Computed values

a Ge dangling bond (backed by two O and one Ge) with added Cl near the interface of GeO2 on Ge(001) (model 2), 1.2 Å into the amorphous GeO2 from interface 1 by hybrid DFT (HSE06) (remark: one site in one model; shallow levels aren't counted; a lower structure may be missing) → stable charge across the gap of Ge 0.00 e
O interstitial near the HfO2–Ge(001) interface, 7.2 Å into the Ge from interface 2, the lower (001) face of Ge against HfO2, bonded to 2 Ge at charge 0 by hybrid DFT (HSE06) (remark: one site in one model; shallow levels aren't counted) → stable charge across the gap of Ge 0.00 e
interstitial H near the interface of pseudomorphic Ge on Si(001), 6.8 Å into Si, measured from interface 1, 2 Si bonds (q = +1), 1 Si bonds (q = -1) by hybrid DFT (HSE06) (remark: one site in one model; shallow levels aren't counted) → stable charge across the gap of Ge -1 e